First-principles data

When MnGaGe in I4/mmm is calculated with MACE-MPA-0 (machine-learned potential), the atomic volume is 15.0 Å3/atom.
We ran DFT-r2SCAN on Br substituting for B in alpha-MoB2 in P6/mmm (1 in 16) and found that its DOS near EF (about ±0.4 eV) is 0.388 states/eV per atom.
When a (110) slab of Rb₂VF₂Cl₄ in C2/m (11.2 Å slab) is calculated with DFT-HSE06, the computed band-gap energy is 3.12 eV.
We ran DFT-HSE06 on a (110) slab of HfZrAg in P4/mmm (4.5 Å slab) and found that its computed band-gap energy is 0.00 eV.
We ran PBEsol+DMFT on Ni₅AlS₂ in I4/mmm and found that its largest local d moment surviving at long times in the paramagnet is 0.086 Bohr magnetons, its highest instantaneous on-site magnetic moment of the d electrons is 1.031 Bohr magnetons and its quasiparticle mass enhancement factor m*/mb is 1.372.
When Cr₅B₂Ge in I4/mcm is calculated with DFT-HSE06, the DOS near EF (about ±0.4 eV) is 0.622 states/eV per atom.
When NbWSSe3 in Pmn21 is calculated with r2SCAN+D3(BJ), the ΔEf is -0.88 eV atom⁻¹.
When substitutional silver on the palladium site (5-fold site) in Sr₃Pd₄Sn₇ in P1̄ (substitution level 1/8) is calculated with DFT-r2SCAN, the DOS near EF (about ±0.4 eV) is 0.423 states/eV per atom.
We ran DFT-HSE06 on Y6Mg3ZnGa2 in Cm and found that its DOS near EF (about ±0.4 eV) is 0.594 states/eV per atom and its alloy formation enthalpy from the P3̄m1 parent compounds Y₃Zn₂Ga and Y₃Mg₂Ga is -4.321 meV/atom.
We ran r2SCAN+rVV10 on a (100) slab of TiNb₄ in C2/m (13.4 Å slab) (remark: doubtful: it includes the strain energy of another functional's geometry) and found that its surface formation energy is 2.73 J m⁻².
We ran DFT-r2SCAN on substitutional strontium on the barium site (4-fold site) in Ba₄Mg₃ in I4/mmm (substitution level 1/20) and found that its DOS near EF (about ±0.4 eV) is 0.970 states/eV per atom.
We ran PET-OMAD-S (machine-learned potential) on substitutional tungsten on the tantalum site in beta-Ta₂N (substitution level 1/18) and found that its energy of substitution is 1.19 eV.